Computed values

gaseous HI, name: hydrogen iodide
functional: ωB97M-V without VV10//ωB97X-D3(BJ)
dipole moment: 0.46 D

gaseous FCN, name: cyanogen fluoride
functional: ωB97M-V without VV10//ωB97X-D3(BJ)
dipole moment: 2.28 D
mean static electronic polarizability: 2.74 Å³

gaseous Mo(C11H11)(allyl)(CO)2 (C11H11 has SMILES Cc1ccc(C)[c-]2cccc12), from the crystal with space group P21/c, 4 formula units per primitive cell
functional: rev-vdW-DF2
dipole moment: 5.08 D
mean Mo-C bond length: 2.267 Å

single gas-phase pair of neutral Mg and P atoms, lowest state found, positive when the dipole vector (− to +) points toward P
functional: scalar-relativistic r2SCAN
dipole moment (1.5 Å apart): -4.29 D
dipole moment (1.6 Å apart): -3.71 D
dipole moment (1.8 Å apart): -4.57 D
dipole moment (2 Å apart): -5.03 D
dipole moment (2.2 Å apart): -5.25 D

gaseous Hf(NEt2)2, name: bis(diethylamido)hafnium
functional: ωB97M-V without VV10//ωB97X-D3(BJ)
dipole moment: 1.18 D

gaseous 4-NCC6H4NH2, name: 4-aminobenzonitrile
functional: ωB97M-V without VV10//ωB97X-D3(BJ)
dipole moment: 6.67 D
mean static electronic polarizability: 14.9 Å³

gaseous Pb(C9H10NS2)2 (C9H10NS2 has SMILES CN(Cc1ccccc1)C(=S)[S-]), from the crystal with space group P2/c, 2 formula units per primitive cell
functional: rev-vdW-DF2
dipole moment: 3.90 D
mean Pb-S bond length: 2.790 Å

single gas-phase pair of neutral Rb and Pd atoms, lowest state found, positive when the dipole vector (− to +) points toward Pd
functional: scalar-relativistic r2SCAN
dipole moment (1.3 Å apart): -3.32 D
dipole moment (1.4 Å apart): -3.84 D
dipole moment (1.5 Å apart): -4.35 D
dipole moment (1.6 Å apart): -4.80 D
dipole moment (1.8 Å apart): -5.47 D
dipole moment (2 Å apart): -5.88 D

gaseous Nb(NtBu)(OH)3, name: (tert-butylimido)trihydroxoniobium
functional: ωB97M-V without VV10//ωB97X-D3(BJ)
dipole moment: 3.28 D

gaseous Ge(OH)(hfac), name: (hexafluoroacetylacetonato)(hydroxo)germanium
functional: ωB97M-V without VV10//ωB97X-D3(BJ)
dipole moment: 1.17 D

single gas-phase pair of neutral H and Co atoms, lowest state found, positive when the dipole vector (− to +) points toward Co
functional: scalar-relativistic r2SCAN
dipole moment (0.6 Å apart): 1.15 D
dipole moment (0.7 Å apart): 1.22 D
dipole moment (0.8 Å apart): 1.24 D
dipole moment (0.9 Å apart): 1.42 D
dipole moment (1 Å apart): 1.79 D
dipole moment (1.1 Å apart): 1.93 D

gaseous IrH2(acac)(CO)2, acac: acetylacetonate
functional: ωB97X-D3(BJ)
dipole moment: 2.81 D

single gas-phase pair of neutral F and Ir atoms, lowest state found, positive when the dipole vector (− to +) points toward Ir
functional: scalar-relativistic r2SCAN
dipole moment (1.1 Å apart): -2.92 D
dipole moment (1.2 Å apart): -2.01 D
dipole moment (1.3 Å apart): -1.13 D
dipole moment (1.4 Å apart): -0.33 D
dipole moment (1.5 Å apart): 0.41 D
dipole moment (1.6 Å apart): 1.10 D

single gas-phase pair of neutral Ne and Te atoms, lowest state found, positive when the dipole vector (− to +) points toward Te
functional: scalar-relativistic r2SCAN
dipole moment (3 Å apart): -0.24 D
dipole moment (3.25 Å apart): -0.13 D

single gas-phase pair of neutral O and Tc atoms, lowest state found, positive when the dipole vector (− to +) points toward Tc
functional: scalar-relativistic r2SCAN
dipole moment (0.45 Å apart): -1.93 D
dipole moment (0.5 Å apart): -2.98 D
dipole moment (0.6 Å apart): -4.78 D
dipole moment (0.7 Å apart): -3.94 D
dipole moment (0.8 Å apart): -3.73 D
dipole moment (0.9 Å apart): -3.33 D

an isolated pair of neutral Cu and Os atoms, lowest electronic state found, positive if the Os end is positive
functional: scalar-relativistic r2SCAN
dipole moment (0.35 Å apart): -0.48 D
dipole moment (0.4 Å apart): 1.27 D
dipole moment (0.45 Å apart): 2.50 D
dipole moment (0.5 Å apart): 3.78 D
dipole moment (0.6 Å apart): 2.68 D
dipole moment (0.7 Å apart): 3.05 D

gaseous Cr(CO)3, name: tricarbonylchromium
functional: ωB97M-V without VV10//ωB97X-D3(BJ)
remark: a ground state's spin is unsure
dipole moment: 1.07 D

gaseous CH3C(O)OSiH2NHSiH2NH2
functional: ωB97X-D3(BJ)
dipole moment: 2.27 D

an isolated pair of neutral As and Te atoms, lowest electronic state found, positive if the Te end is positive
functional: scalar-relativistic r2SCAN
remark: the basis may hold a barely bound electron too tightly
dipole moment (0.4 Å apart): -0.52 D

an isolated pair of neutral P and Cs atoms, lowest electronic state found, positive if the Cs end is positive
functional: scalar-relativistic r2SCAN
dipole moment (2 Å apart): 5.86 D
dipole moment (2.2 Å apart): 6.58 D
dipole moment (2.4 Å apart): 6.46 D
dipole moment (2.6 Å apart): 7.62 D

gaseous MoO2Cl
functional: ωB97X-D3(BJ)
dipole moment: 2.02 D

gaseous MgClBr
functional: PBE0-D3(BJ)
dipole moment: 0.21 D
HOMO energy: -8.52 eV
theoretical HOMO-LUMO gap: 6.66 eV
zero-point energy: 6.2 kJ/mol
standard entropy at 298 K: 287 J/(mol K)
harmonic wavenumber of the strongest infrared band: 581 cm-1

gaseous Pr(C2H12B2N)3 (C2H12B2N has SMILES [BH3-][N+]([BH3-])(C)C), from the crystal with space group P21/c, 4 formula units per primitive cell
functional: rev-vdW-DF2
dipole moment: 7.81 D

gaseous SnMe(NH2)3
functional: PBE0-D3(BJ)
dipole moment: 1.38 D
HOMO energy: -6.76 eV
theoretical HOMO-LUMO gap: 6.08 eV
zero-point energy: 293.9 kJ/mol
standard entropy at 298 K: 407 J/(mol K)
harmonic wavenumber of the strongest infrared band: 510 cm-1

an isolated pair of neutral As and Tl atoms, lowest electronic state found, positive if the Tl end is positive
functional: scalar-relativistic r2SCAN
dipole moment (0.35 Å apart): -2.64 D
dipole moment (0.4 Å apart): -3.14 D
dipole moment (0.45 Å apart): -1.11 D
dipole moment (0.5 Å apart): 1.75 D
dipole moment (0.6 Å apart): 0.68 D
dipole moment (0.7 Å apart): -0.39 D

single gas-phase pair of neutral Tc and Pb atoms, lowest state found, positive when the dipole vector (− to +) points toward Pb
functional: scalar-relativistic r2SCAN
dipole moment (0.4 Å apart): 0.50 D
dipole moment (0.45 Å apart): -3.14 D
dipole moment (0.5 Å apart): -6.10 D
dipole moment (0.6 Å apart): -0.77 D
dipole moment (0.7 Å apart): -0.86 D
dipole moment (0.8 Å apart): -0.69 D

gaseous Rh(SiCl3)Cl2
functional: ωB97X-D3(BJ)
remark: a ground state's spin is unsure
dipole moment: 2.73 D

gaseous PH2(NiPr2)
functional: PBE0-D3(BJ)
dipole moment: 1.57 D
HOMO energy: -6.32 eV
theoretical HOMO-LUMO gap: 6.08 eV
zero-point energy: 559.8 kJ/mol
standard entropy at 298 K: 425 J/(mol K)
harmonic wavenumber of the strongest infrared band: 3130 cm-1

gaseous Cu(dmap), dmap: 1-dimethylamino-2-propoxo
functional: PBE0-D3(BJ)
dipole moment: 5.19 D
HOMO energy: -5.18 eV
theoretical HOMO-LUMO gap: 3.74 eV
zero-point energy: 450.3 kJ/mol
standard entropy at 298 K: 407 J/(mol K)
harmonic wavenumber of the strongest infrared band: 2998 cm-1

single gas-phase pair of neutral Sn and Pt atoms, lowest state found, positive when the dipole vector (− to +) points toward Pt
functional: scalar-relativistic r2SCAN
dipole moment (1.5 Å apart): -0.85 D
dipole moment (1.6 Å apart): -0.68 D
dipole moment (1.8 Å apart): -0.74 D
dipole moment (2 Å apart): -1.11 D
dipole moment (2.2 Å apart): -1.64 D

gaseous Zr(CH2Ph)Cl3, name: (benzyl)trichlorozirconium
functional: ωB97M-V without VV10//ωB97X-D3(BJ)
dipole moment: 4.02 D

gaseous SnCl2(SMe2), name: dichloro(dimethyl sulfide)tin
functional: ωB97M-V without VV10//ωB97X-D3(BJ)
dipole moment: 4.96 D